DFT results

monoclinic ordered MoS₀.₅Te₁.₅ (space group C2/m), sheet, 4-layer slab by HLE17 => ionization energy 5.6 eV
tetragonal KTaN₂ (space group I4̄2d), (110) facet, 8.2-Å-thick slab by r2SCAN => ionization energy 3.6 eV
trigonal ordered In₀.₅Ga₀.₅Te (space group P3m1), sheet, 1 layer thick by PBEsol+D3 (remark: doubtful) => ionization energy 5.1 eV
rhombohedral ordered Hg₀.₂Zn₀.₈S₀.₄Te₀.₆ (space group R3m), (112̄0) facet, 4.1-Å-thick slab by PBEsol => ionization energy 5.6 eV
orthorhombic HBiSe₂O₆ (space group Cmc2₁), sheet, 3-layer slab by HLE16 (remark: doubtful) => ionization energy 6.7 eV
orthorhombic ordered ScOCl₀.₅Br₀.₅ (space group Pmm2), sheet, 3-layer slab by HSE06+D3 (remark: doubtful) => ionization energy 8.2 eV
rhombohedral ordered Mg₀.₄Cd₀.₆Te (space group R3m), (112̄0) facet, 9.2-Å-thick slab by PBEsol+D3 => ionization energy 5.5 eV
tetragonal Y₂Ge₃N₄O₃ (space group P4̄2₁m), (100) facet, 3.9-Å-thick slab by PBEsol => ionization energy 4.6 eV
monoclinic TlCdFBr₂ (space group P2₁/m), sheet, 2-layer slab by rev-vdW-DF2 => ionization energy 6.7 eV
ullmannite-type IrSbSe (space group P213), (001) surface, 12.4 Å film by HSE06 => ionization energy 5.3 eV
monoclinic Ba₆PtS₅ (space group C2/m), (010) facet, 6.7-Å-thick slab by r2SCAN => ionization energy 3.6 eV
Ca2MnBr6, Te substituting for Br (next to 2 Ca and 1 Mn) in a sheet, 1 in 18 by PBEsol (remark: doubtful) => ionization energy 5.9 eV